Computed values

monoclinic Ga$_3$AsTeSe$_2$ in Cm, No. 8, electrons
functional: r2SCAN + spin-orbit coupling
remark: The undoped crystal's own electrons and holes change the coefficient by 10 μV/K or more up to 10¹⁸ per cm³ at 600 K and up to 10¹⁸ at 900 K, and the second set's often at heavier doping and lower temperature too. Those values hang on the gap, and on giving electrons and holes the same relaxation time. r2SCAN usually makes a gap too narrow. HSE06 gives these bands a gap of 0.85 eV
(S²σ/τ)_max at T = 300 K: 2.6 ×10¹⁰ W/(m K² s)
(S²σ/τ)_max at T = 600 K: 8.6 ×10¹⁰ W/(m K² s)
(S²σ/τ)_max at T = 900 K: 18 ×10¹⁰ W/(m K² s)

trigonal Rh$_3$Zn$_2$Sn in P$\bar{3}$m1, No. 164
functional: r²SCAN
ρ (I ∥ a) at 300 K: 4.2 μΩ cm
ρ$_c$(300 K): 6.0 μΩ cm

Ho3AlC in Pm-3m, holes
functional: r2SCAN + spin-orbit coupling
remark: The undoped crystal's own electrons and holes change the coefficient by 10 μV/K or more up to 10²⁰ per cm³ at 300 K, up to 10²¹ at 600 K and up to 10²¹ at 900 K, and the second set's often at heavier doping and lower temperature too. Those values, of which some even have their sign reversed, hang on the overlap, and on giving electrons and holes the same relaxation time. r2SCAN can close a real gap. In the DFT code and without spin-orbit coupling, HSE06 gives these bands no gap
thermopower S with 1e+18 carriers/cm³ at 300 K: -32 uV/K
thermopower S with 1e+19 carriers/cm³ at 300 K: -29 uV/K
thermopower S with 1e+20 carriers/cm³ at 300 K: -5 uV/K
thermopower S with 1e+21 carriers/cm³ at 300 K: 50 uV/K

YAlO3 in Pnma, at 300 K
functional: r²SCAN
lattice thermal conductivity along the a axis: 9.8 W/(m K)
b-direction phonon thermal conductivity k$_{ph}$: 12 W/(m K)
κ$_L$,c: 12 W/(m K)
expt.: thermal conductivity = 11 W/(m K) (orthorhombic)